At the HSE06 level, the (Ge_Si–O_N) defect complex in beta-silicon nitride (charge 0, spin 1/2, on the N site with 3 Si at a mean 1.73 Å, about Cs symmetry, nucleus: N with 3 Si at 1.75 to 1.76 Å, 2.55 Å from the atom with the most spin) (remark: this charge is never the stable one) shows a ¹⁴N HFC principal value A_ii (lowest in magnitude) of 3.37 MHz, a ¹⁴N A-tensor eigenvalue of intermediate magnitude of 3.37 MHz, a principal ¹⁴N hyperfine coupling constant of largest magnitude of 13.8 MHz and a core spin-polarisation contribution to the ¹⁴N Fermi contact term of -3.26 MHz.